First-principles data

[r²SCAN (on a learned potential's structures, which DFT didn't relax again where its forces were small, with any size correction from that potential's own relaxations)] Sr2TiSiO6 in Fm-3m, ion: H, by: interstitial, directions: 3: migration barrier for interstitial H in all three directions = 0.41 eV